Calculated properties

CdZn₂Te₃ (cadmium zinc telluride) (I4̄m2), +4.5% shear, axes [001] and [110] by HSEsol -> calculated direct band gap 1.759 eV